Relaxed structures from a DFT study of the As vacancy at the As core of the Frank partial of vacancy type in GaAs (F-43m)

They can include metastable forms and reference structures, such as a clean host or a free molecule. Learned potentials proposed many of the starting structures, and made any amorphous part.

The defect in the dipole's cell (As307Ga308, net moment 1 μB), relaxed in r2SCAN:
615
Lattice="21.3215 -21.2769 -1.8854 20.0624 21.2769 1.9412 0 0 16.0337" pbc="T T T"
Ga 10.279 -3.602 -0.079
As 26.285 -8.581 0.047
Ga 28.538 -7.625 0.03
Ga 7.861 -6.608 0.039
As 21.718 -5.307 0.05
As 28.52 -5.216 0.034
Ga 24.018 -4.54 0.047
Ga 17.203 -4.33 0.044
As 7.912 -4.135 0.026
Ga 3.353 -2.951 0.03
As 24.12 -2.106 0.043
Ga 29.563 -1.706 0.04
Ga 26.384 -1.223 0.031
As 3.494 -0.467 0.038
As 19.088 -18.345 0.091
Ga 21.47 -17.579 0.094
As 21.56 -15.116 0.076
Ga 23.913 -14.333 0.072
Ga 16.932 -14.092 0.076
As 23.953 -11.871 0.06
As 16.99 -11.625 0.066
Ga 26.271 -11.037 0.052
Ga 19.338 -10.944 0.065
Ga 12.425 -10.371 0.07
As 19.378 -8.495 0.057
As 12.443 -7.911 0.074
Ga 21.7 -7.752 0.055
As 33.077 -7.52 0.064
Ga 14.806 -7.336 0.059
Ga 35.27 -6.302 0.074
As 14.84 -4.891 0.06
Ga 30.567 -3.896 0.05
As 35.281 -3.765 0.064
Ga 37.634 -2.868 0.064
As 17.277 -1.918 0.052
Ga 19.586 -1.171 0.052
As 37.704 -0.367 0.052
Ga 29.682 -10.642 2.047
As 29.758 -8.178 2.049
As 8.972 -7.512 2.05
Ga 11.321 -6.899 2.046
As 25.159 -5.314 2.048
As 11.34 -4.399 2.031
Ga 27.421 -4.393 2.038
Ga 13.715 -3.905 2.029
As 4.525 -3.806 2.031
Ga 6.92 -3.096 2.041
As 27.747 -1.962 2.037
As 13.653 -1.451 2.024
Ga 23.011 -1.245 2.048
Ga 16.089 -1.05 1.999
As 7.206 -0.57 2.039
As 34.065 -0.316 2.045
Ga 4.812 0.338 2.014
Ga 31.879 0.995 2.033
As 23.007 1.182 2.044
Ga 25.313 1.96 2.037
As 4.912 2.834 2.005
As 32.151 3.483 2.023
Ga 7.287 3.655 2.034
Ga 34.533 4.038 2.024
As 25.309 4.369 2.029
Ga 27.651 4.946 2.023
Ga 20.828 5.297 2.042
As 7.286 6.193 1.971
As 34.638 6.529 2.011
Ga 9.481 7.407 1.973
As 27.721 7.381 2.009
As 13.992 7.46 2
As 20.834 7.735 2.006
Ga 30.098 7.89 2.009
Ga 16.239 8.477 2.002
Ga 23.149 8.485 2.007
As 9.554 9.905 1.951
As 30.12 10.352 1.998
As 16.27 10.94 1.98
As 23.181 10.929 1.99
Ga 11.685 11.252 1.968
Ga 25.521 11.622 1.991
Ga 18.577 11.822 1.984
As 25.56 14.07 1.977
As 18.622 14.288 1.97
Ga 20.963 15.092 1.974
As 21.041 17.555 1.963
As 22.652 -18.404 2.105
Ga 17.923 -17.489 2.095
As 25.081 -15.137 2.084
As 18.046 -15.008 2.08
Ga 20.405 -14.275 2.081
Ga 27.415 -14.272 2.082
As 20.469 -11.812 2.068
As 27.454 -11.777 2.066
As 13.539 -11.312 2.063
Ga 22.804 -11.042 2.067
Ga 15.891 -10.695 2.065
As 22.84 -8.585 2.057
As 15.921 -8.241 2.057
Ga 25.15 -7.764 2.053
Ga 18.272 -7.612 2.058
Ga 31.897 -6.818 2.06
As 18.303 -5.177 2.054
Ga 20.618 -4.45 2.052
As 31.897 -4.304 2.054
Ga 34.057 -2.956 2.058
As 20.704 -2.015 2.052
Ga 38.944 0.449 2.052
As 16.162 1.332 2.107
Ga 18.457 2.086 2.061
As 11.962 3.581 2.086
As 18.541 4.509 2.057
Ga 13.952 5.023 2.063
As 19.963 20.871 3.948
Ga 12.434 -10.354 4.049
As 12.449 -7.892 4.023
Ga 14.807 -7.305 4.042
As 14.833 -4.853 4.023
Ga 17.196 -4.291 4.047
Ga 3.356 -2.942 4.023
As 17.235 -1.877 4.028
Ga 29.564 -1.704 4.023
Ga 19.556 -1.164 4.036
As 3.505 -0.458 3.996
Ga 1.157 0.399 3.994
As 30.541 0.501 4.041
Ga 35.356 0.509 4.04
As 26.416 1.152 4.047
Ga 21.863 2.02 4.037
As 8.52 2.857 4.045
As 35.606 3.047 4.033
Ga 3.711 3.666 4.002
As 28.739 4.131 4.044
As 21.927 4.455 4.044
Ga 31.124 4.494 4.039
Ga 17.318 5.212 4.049
Ga 24.23 5.203 4.049
As 10.701 6.685 3.95
As 31.204 6.956 4.017
Ga 33.567 7.501 4.017
As 24.273 7.636 4.008
As 17.38 7.674 4.005
Ga 12.79 8.091 3.998
Ga 26.612 8.303 3.992
Ga 19.682 8.536 4.006
As 12.865 10.576 3.973
As 26.647 10.741 3.989
As 19.725 10.996 3.989
Ga 29.019 11.296 3.999
Ga 15.091 11.699 3.979
Ga 22.056 11.789 3.99
As 15.136 14.195 3.964
As 22.119 14.252 3.978
Ga 24.476 14.993 3.983
Ga 17.45 15.101 3.969
As 17.496 17.577 3.956
Ga 19.864 18.391 3.96
As 19.089 -18.345 4.104
Ga 21.472 -17.581 4.112
As 21.557 -15.118 4.092
Ga 23.908 -14.335 4.093
Ga 16.931 -14.097 4.08
As 23.947 -11.872 4.076
As 16.992 -11.629 4.065
Ga 26.261 -11.031 4.073
Ga 19.339 -10.945 4.07
As 26.279 -8.575 4.063
As 19.381 -8.496 4.059
Ga 21.704 -7.752 4.06
Ga 28.519 -7.593 4.052
As 33.074 -7.497 4.068
Ga 7.901 -6.537 4.053
Ga 35.271 -6.29 4.073
As 21.721 -5.308 4.054
As 28.508 -5.193 4.05
Ga 24.023 -4.543 4.053
As 7.992 -4.038 4.058
Ga 30.566 -3.893 4.055
As 35.28 -3.757 4.061
Ga 10.372 -3.412 4.119
Ga 37.634 -2.863 4.069
As 24.124 -2.109 4.051
Ga 26.39 -1.23 4.05
As 37.705 -0.363 4.055
Ga 8.373 0.279 4.136
As 19.562 1.264 4.066
Ga 14.745 1.805 4.108
As 15.05 4.265 4.085
Ga 13.06 -0.16 4.165
Ga 10.776 4.116 4.207
As 10.58 -0.919 4.732
Ga 28.626 1.838 4.799
Ga 9.478 7.463 5.897
As 9.539 9.956 5.932
Ga 29.676 -10.627 6.045
As 15.917 -8.252 6.036
As 8.98 -7.526 6.049
Ga 11.357 -7.02 6.042
As 18.298 -5.184 6.045
As 11.423 -4.578 6.016
Ga 13.764 -3.964 6.05
As 4.494 -3.811 6.031
Ga 6.862 -3.084 6.039
As 20.677 -2.023 6.044
Ga 22.989 -1.256 6.048
As 6.974 -0.547 6.028
Ga 4.683 0.369 6.018
Ga 31.939 0.874 6.042
As 22.956 1.171 6.038
Ga 25.236 1.918 6.036
As 4.909 2.853 6.012
As 32.149 3.42 6.031
Ga 7.303 3.689 6.03
Ga 34.519 4.028 6.035
As 25.352 4.349 6.031
Ga 27.678 5.078 6.026
Ga 20.801 5.297 6.037
As 7.288 6.222 5.973
As 34.637 6.521 6.023
As 13.992 7.449 5.997
As 27.71 7.478 6.014
As 20.851 7.738 6.004
Ga 30.104 7.911 6.014
Ga 16.233 8.474 5.999
Ga 23.165 8.5 6.006
As 30.131 10.369 6.003
As 16.273 10.941 5.983
As 23.198 10.946 5.994
Ga 11.677 11.284 5.958
Ga 25.545 11.634 5.996
Ga 18.578 11.825 5.986
As 25.598 14.098 5.987
As 18.624 14.291 5.973
Ga 20.965 15.096 5.976
As 21.045 17.56 5.963
As 22.666 -18.402 6.123
Ga 17.918 -17.489 6.103
As 25.093 -15.136 6.105
As 18.041 -15.007 6.088
Ga 20.399 -14.274 6.091
Ga 27.436 -14.28 6.101
As 20.465 -11.811 6.077
As 27.456 -11.779 6.082
As 13.529 -11.291 6.066
Ga 22.799 -11.038 6.078
Ga 15.889 -10.702 6.06
As 22.839 -8.582 6.067
As 29.755 -8.165 6.057
Ga 25.148 -7.758 6.067
Ga 18.267 -7.617 6.056
Ga 31.894 -6.804 6.068
As 25.161 -5.309 6.059
Ga 20.612 -4.456 6.053
Ga 27.422 -4.386 6.06
As 31.894 -4.289 6.065
Ga 34.071 -2.968 6.067
As 27.769 -1.958 6.052
As 13.892 -1.532 6.076
Ga 16.245 -1.052 6.111
As 34.126 -0.345 6.053
Ga 38.952 0.448 6.061
As 16.118 1.342 6.126
Ga 18.426 2.099 6.074
As 18.502 4.52 6.063
Ga 13.874 5.003 6.082
As 11.992 3.456 6.222
As 10.424 -1.087 7.271
Ga 28.627 1.84 7.271
Ga 10.293 -3.538 7.912
Ga 8.352 0.269 7.934
As 10.661 6.868 7.912
Ga 14.817 -7.374 8.044
Ga 7.872 -6.591 8.047
As 14.861 -4.946 8.025
As 7.931 -4.114 8.022
Ga 3.359 -2.94 8.037
As 24.126 -2.107 8.049
Ga 26.391 -1.225 8.042
As 3.504 -0.456 8.043
Ga 1.158 0.401 8.03
As 30.538 0.503 8.041
As 19.609 1.247 8.04
As 26.419 1.156 8.029
As 8.556 2.87 8.032
As 35.603 3.044 8.041
Ga 3.735 3.666 8.021
As 28.74 4.136 8.012
As 21.93 4.454 8.032
Ga 31.126 4.495 8.018
Ga 24.232 5.204 8.012
As 31.204 6.958 8.017
Ga 33.563 7.515 8.019
As 24.269 7.637 8.015
As 17.445 7.761 7.999
Ga 12.809 8.159 7.973
Ga 26.608 8.299 8.032
Ga 19.737 8.58 8.003
As 12.868 10.625 7.965
As 26.641 10.736 8.01
As 19.749 11.029 7.991
Ga 29.011 11.288 8.003
Ga 15.102 11.725 7.977
Ga 22.074 11.805 7.995
As 15.14 14.217 7.967
As 22.122 14.262 7.982
Ga 24.473 14.994 7.982
Ga 17.458 15.113 7.973
As 17.502 17.588 7.962
Ga 19.875 18.4 7.966
As 19.989 20.879 7.955
As 19.084 -18.344 8.111
Ga 21.466 -17.578 8.116
As 21.553 -15.115 8.099
Ga 23.903 -14.329 8.099
Ga 16.93 -14.091 8.088
As 23.946 -11.867 8.086
As 16.989 -11.624 8.07
Ga 26.261 -11.025 8.083
Ga 19.336 -10.945 8.077
Ga 12.422 -10.368 8.077
As 26.28 -8.571 8.075
As 19.378 -8.497 8.062
As 12.442 -7.907 8.071
Ga 21.7 -7.752 8.068
Ga 28.529 -7.607 8.075
As 33.072 -7.487 8.077
Ga 35.274 -6.286 8.086
As 21.721 -5.308 8.057
As 28.512 -5.202 8.069
Ga 24.021 -4.54 8.061
Ga 17.214 -4.347 8.065
Ga 30.567 -3.895 8.076
As 35.281 -3.754 8.079
Ga 37.636 -2.862 8.079
As 17.305 -1.939 8.097
Ga 29.565 -1.704 8.062
Ga 19.605 -1.181 8.076
Ga 12.754 -0.602 8.057
As 37.705 -0.363 8.068
Ga 35.355 0.507 8.066
Ga 21.897 2.019 8.051
Ga 10.72 4.355 8.108
As 15.114 4.481 8.117
Ga 17.383 5.331 8.072
Ga 15.017 2.078 8.203
As 12.648 1.72 8.843
Ga 9.459 7.549 9.884
As 9.522 10.008 9.949
Ga 11.306 -6.935 10.05
As 11.324 -4.447 10.027
Ga 13.742 -4.135 10.033
As 4.508 -3.82 10.04
Ga 6.897 -3.143 10.031
As 13.75 -1.745 10.015
As 7.173 -0.63 10.002
Ga 4.808 0.33 10.026
As 23.035 1.179 10.047
Ga 25.332 1.962 10.046
As 4.956 2.831 10.032
As 32.149 3.483 10.04
Ga 7.364 3.629 10.036
Ga 34.531 4.037 10.041
As 25.315 4.37 10.034
As 18.558 4.515 10.045
Ga 27.655 4.946 10.034
Ga 20.843 5.306 10.038
As 7.328 6.197 9.991
As 34.637 6.529 10.026
As 27.721 7.382 10.021
As 14.086 7.627 9.973
As 20.848 7.746 10.019
Ga 30.098 7.889 10.021
Ga 23.161 8.493 10.019
Ga 16.331 8.564 9.997
As 30.119 10.35 10.008
As 23.19 10.938 10.003
As 16.304 11.006 9.986
Ga 11.683 11.299 9.962
Ga 25.529 11.632 10.005
Ga 18.609 11.858 9.992
As 25.571 14.082 9.99
As 18.637 14.315 9.98
Ga 20.977 15.108 9.984
As 21.049 17.569 9.974
As 22.658 -18.407 10.12
Ga 17.917 -17.487 10.113
As 25.09 -15.143 10.099
As 18.038 -15.004 10.098
Ga 20.397 -14.273 10.1
Ga 27.429 -14.282 10.081
As 20.461 -11.81 10.086
As 27.456 -11.785 10.087
As 13.535 -11.315 10.072
Ga 22.796 -11.037 10.087
Ga 15.891 -10.712 10.076
Ga 29.685 -10.654 10.091
As 22.834 -8.581 10.077
As 15.923 -8.266 10.06
As 29.761 -8.187 10.088
Ga 25.143 -7.757 10.077
Ga 18.274 -7.635 10.072
As 8.956 -7.538 10.058
Ga 31.899 -6.822 10.09
As 25.154 -5.308 10.07
As 18.319 -5.205 10.065
Ga 20.629 -4.462 10.066
Ga 27.417 -4.387 10.072
As 31.897 -4.306 10.08
Ga 34.057 -2.958 10.079
As 20.735 -2.029 10.063
As 27.746 -1.957 10.064
Ga 23.034 -1.249 10.062
Ga 16.128 -1.106 10.068
As 34.063 -0.317 10.063
Ga 38.943 0.449 10.07
Ga 31.877 0.995 10.051
As 16.314 1.283 10.071
Ga 18.571 2.088 10.059
Ga 13.994 5.234 10.138
As 11.572 4.726 10.576
As 12.824 1.45 11.322
As 10.832 6.829 11.76
As 12.444 -7.918 12.035
Ga 3.349 -2.955 12.038
As 17.3 -1.938 12.04
Ga 29.564 -1.707 12.046
Ga 12.72 -0.844 12.045
As 3.494 -0.471 12.005
Ga 1.151 0.396 12.01
Ga 21.921 2.02 12.049
Ga 15.119 2.093 11.989
Ga 3.723 3.657 12.012
As 21.946 4.455 12.042
As 31.2 6.954 12.033
Ga 33.562 7.499 12.031
As 24.272 7.635 12.024
As 17.437 7.767 12.021
Ga 12.881 8.23 11.957
Ga 26.609 8.296 12.007
Ga 19.734 8.583 12.027
As 12.887 10.668 11.976
As 26.639 10.731 12.003
As 19.745 11.031 12.004
Ga 29.011 11.277 12.011
Ga 15.124 11.743 11.991
Ga 22.072 11.802 12.006
As 15.146 14.224 11.979
As 22.119 14.259 11.992
Ga 24.472 14.984 11.996
Ga 17.463 15.116 11.983
As 17.501 17.588 11.971
Ga 19.869 18.396 11.974
As 19.964 20.874 11.961
As 19.087 -18.346 12.118
Ga 21.469 -17.582 12.123
As 21.556 -15.118 12.105
Ga 23.909 -14.336 12.103
Ga 16.926 -14.095 12.101
As 23.946 -11.872 12.092
As 16.984 -11.627 12.09
Ga 26.261 -11.033 12.088
Ga 19.334 -10.95 12.091
Ga 12.427 -10.373 12.063
As 26.278 -8.576 12.082
As 19.377 -8.503 12.082
Ga 21.699 -7.754 12.082
Ga 28.524 -7.608 12.087
As 33.08 -7.517 12.093
Ga 14.818 -7.385 12.072
Ga 7.853 -6.618 12.065
Ga 35.275 -6.297 12.098
As 21.72 -5.31 12.077
As 28.51 -5.204 12.079
As 14.861 -4.959 12.053
Ga 24.02 -4.54 12.076
Ga 17.213 -4.35 12.063
As 7.9 -4.146 12.061
Ga 30.566 -3.898 12.083
As 35.282 -3.762 12.081
Ga 10.273 -3.635 12.143
Ga 37.636 -2.865 12.089
As 24.129 -2.107 12.075
Ga 19.607 -1.182 12.051
Ga 26.391 -1.224 12.072
As 37.704 -0.365 12.073
Ga 8.23 0.11 12.132
As 30.538 0.5 12.06
Ga 35.354 0.508 12.058
As 19.638 1.247 12.065
As 26.41 1.157 12.072
As 8.553 2.606 12.062
As 35.602 3.046 12.051
As 28.734 4.128 12.061
As 15.209 4.479 12.075
Ga 31.119 4.493 12.056
Ga 24.243 5.204 12.056
Ga 17.47 5.337 12.052
Ga 11.059 2.937 12.158
As 10.354 -1.212 12.769
Ga 28.622 1.837 12.822
As 7.308 6.144 13.948
Ga 9.539 7.272 13.91
As 9.598 9.821 13.911
As 13.912 -1.637 14.008
Ga 16.259 -1.077 14.05
Ga 4.652 0.34 14.036
As 16.203 1.323 14.034
Ga 18.504 2.095 14.046
As 4.924 2.823 14.01
As 32.145 3.42 14.049
Ga 7.338 3.606 14.026
Ga 27.673 5.074 14.045
Ga 20.853 5.297 14.048
As 34.632 6.522 14.04
As 13.975 7.478 13.997
As 27.704 7.472 14.032
As 20.854 7.739 14.03
Ga 30.098 7.903 14.032
Ga 16.241 8.485 14.022
Ga 23.165 8.491 14.029
As 30.122 10.358 14.02
As 16.272 10.95 14.001
As 23.184 10.931 14.014
Ga 11.69 11.254 13.989
Ga 25.527 11.6 14.015
Ga 18.582 11.829 14.006
As 25.558 14.053 14.004
As 18.621 14.293 13.991
Ga 20.963 15.093 13.993
As 21.038 17.556 13.98
As 22.663 -18.407 14.128
Ga 17.918 -17.488 14.119
As 25.103 -15.144 14.102
As 18.04 -15.006 14.106
Ga 20.399 -14.274 14.107
Ga 27.453 -14.299 14.091
As 20.464 -11.812 14.096
As 27.47 -11.803 14.079
As 13.526 -11.293 14.087
Ga 22.798 -11.039 14.094
Ga 15.886 -10.706 14.096
Ga 29.73 -10.736 14.055
As 22.836 -8.582 14.086
As 15.914 -8.257 14.091
As 29.782 -8.244 14.063
Ga 25.144 -7.759 14.083
As 8.965 -7.55 14.071
Ga 18.267 -7.629 14.084
Ga 11.352 -7.077 14.069
Ga 31.898 -6.833 14.091
As 25.158 -5.309 14.079
As 18.302 -5.198 14.078
As 11.415 -4.651 14.056
Ga 20.614 -4.46 14.078
Ga 27.418 -4.382 14.078
As 31.899 -4.31 14.084
Ga 13.77 -4.063 14.054
As 4.464 -3.841 14.052
Ga 6.831 -3.159 14.067
Ga 34.072 -2.977 14.086
As 20.688 -2.027 14.075
As 27.763 -1.954 14.074
Ga 22.996 -1.254 14.073
As 6.916 -0.631 14.077
As 34.124 -0.349 14.072
Ga 38.95 0.446 14.078
Ga 31.938 0.874 14.06
As 22.954 1.173 14.077
Ga 25.233 1.92 14.067
Ga 34.516 4.029 14.052
As 25.346 4.35 14.051
As 18.57 4.521 14.057
Ga 14.043 5.038 14.11
As 12.057 3.493 14.351
As 10.363 -1.183 15.29
Ga 28.624 1.84 15.295
Ga 12.714 -0.647 15.874
Ga 8.309 0.229 15.957
Ga 1.152 0.396 16.05
As 12.768 1.807 16.046
Ga 3.732 3.658 16.016
As 28.736 4.137 16.033
Ga 31.123 4.495 16.038
Ga 24.229 5.197 16.041
As 10.669 6.743 15.986
As 31.202 6.958 16.036
Ga 33.561 7.514 16.039
As 24.263 7.629 16.039
As 17.435 7.775 16.03
Ga 12.807 8.093 16.021
Ga 19.73 8.586 16.028
As 12.865 10.575 15.999
As 26.631 10.722 16.031
As 19.741 11.028 16.014
Ga 29.002 11.27 16.025
Ga 15.094 11.701 16.006
Ga 22.065 11.796 16.016
As 15.137 14.198 15.991
As 22.105 14.249 16.003
Ga 24.454 14.968 16.003
Ga 17.454 15.103 15.995
As 17.5 17.58 15.982
Ga 19.873 18.393 15.986
As 19.986 20.873 15.972
As 30.538 0.501 16.059
Ga 35.355 0.507 16.082
As 26.415 1.158 16.057
As 19.566 1.257 16.082
Ga 21.866 2.018 16.085
Ga 15.176 2.119 16.082
As 8.499 2.833 16.062
As 35.603 3.044 16.056
As 15.26 4.505 16.113
As 21.927 4.452 16.066
Ga 17.498 5.356 16.071
Ga 26.602 8.288 16.054
Ga 10.639 4.258 16.197
